Q: What does DFT-r2SCAN give for orthorhombic NbMnP (space group Pnma)?
A: The bulk modulus B0 is 183 GPa.